First-principles data

At the HSE06 level, Li on the Ga site next to N on the O site in beta-gallia (C2/m) (remark: Li_Ga–N_O(+5) has rearranged away from the named sites; the host may rearrange around Li_Ga–N_O(+5); Li_Ga–N_O(+5) may not be converged) shows a binding energy (positive if they attract) (Fermi level at the host's own trapped hole's level) of 3.85 eV.